Calculations on an MFM capacitor at V = 0 (film: Pca21 Hf0.5Zr0.5O2 (001), both electrodes: W (110)) (8 cation planes thick, ordered alloy, bcc W strained to fit the film, abrupt single-domain model, polarization counted from cubic fluorite, with Ta in place of all the outermost cations and 1/2 O added for each outermost cation at its top interface, polarized away from the top interface) with LDA on r2SCAN+rVV10 geometries (remark: the same calculation in HSE06 missed its lab check) yield an electron barrier (interface that the polarization points away from) of 1.65 eV, an electron barrier (interface that the polarization points toward) of 1.64 eV, a hole barrier (interface that the polarization points away from) of 2.38 eV and a hole barrier (interface that the polarization points toward) of 2.40 eV.